Simulation summary

crystal & symmetry & case & theory & remark & result \\
\hline
TiHfGeSi$_{3}$ & C2, monoclinic & - & DFT (LDA) & - & average DOS within approximately ±0.2 eV of the Fermi level 0.355 states/eV per atom \\
BiSb$_{3}$Se$_{2}$Te$_{4}$ & - & two-dimensional crystal & DFT-PBE & without LO-TO splitting & ω$_{max}$(Γ) 174 cm^-1 \\
NbCoLiO$_{4}$ & P4$_{3}$22, tetragonal & - & DFT (LDA) & doubtful: it includes the strain energy of another functional's geometry & E$_{form}$ -2.3 eV/atom \\
Ga$_{4}$Li$_{4}$S$_{3}$Se$_{5}$ & P3m1, trigonal & - & optB86b-vdW & doubtful: it includes the strain energy of another functional's geometry & E$_{form}$ -0.6 eV/atom \\
NaSb & P4/mmm, tetragonal & lattice parameters set to NaBi values & SCAN & - & average DOS within approximately ±0.2 eV of the Fermi level 0.364 states/eV per atom; average Fermi velocity 10.56 10⁵ m/s \\
ordered TiSi$_{0.75}$Ge$_{0.25}$ & P2/m, monoclinic & (100) biaxial strain, ε$_{∥}$ = +2%, ε$_{⊥}$ = 0 & PBEsol+SOC & - & theoretical band gap E$_{g}$ 0.0 eV \\
TaV2WO8 & Cmm2 & on the lattice of TaNb2WO8 & RPBE & - & average DOS within approximately ±0.4 eV of the Fermi level 0.382 states/eV per atom; DOS spin polarization near E$_{F}$ 37.00 %; largest local spin magnetic moment μ$_{spin}$ 1.699 Bohr magnetons \\
Bi$_{2}$GaTl & P4/mmm, tetragonal & -0.8% strain applied along the [100] axis & PET-OMat-S (machine-learned potential) & - & energy difference ΔE with respect to the unstrained lattice 0.212 meV per atom; uniaxial normal stress (compression negative) -0.274 GPa \\
VZr & Pm-3m & - & CHGNet 0.3.0 (machine-learned potential) & not the ground state & longitudinal sound velocity v$_{l}$ (polycrystalline) 5.207 km/s; S-wave velocity of the polycrystalline material 1.963 km/s; elastic-constant Debye temperature T$_{D}$ 251.1 K \\
zincblende beryllium monosulfide & F$\bar{4}$3m, cubic & under uniaxial strain of -3% in the [001] direction, other dimensions fixed & PET-OMAD-S (machine-learned potential) & - & energy difference ΔE with respect to the unstrained lattice 6.165 meV per atom; uniaxial normal stress (compression negative) -4.691 GPa \\
LuY$_{2}$LaO$_{6}$ & Cm, monoclinic & (100) biaxial strain, ε$_{∥}$ = +1.5%, ε$_{⊥}$ = 0 & DFT-PBE & - & theoretical band gap E$_{g}$ 3.6 eV \\
WSTe & R3m, rhombohedral & lattice parameters set to ReSTe values & optB88-vdW & - & theoretical band gap E$_{g}$ 0.6 eV \\